At the SevenNet-l3i5 (machine-learned potential) level, $\mathrm{F_{O}}$ (site 2 of 4) in lithium orthosilicate (Li$_4$SiO$_4$) [P$\bar{1}$] (1 in every 16 substituted) shows a substitutional energy of 1.04 eV.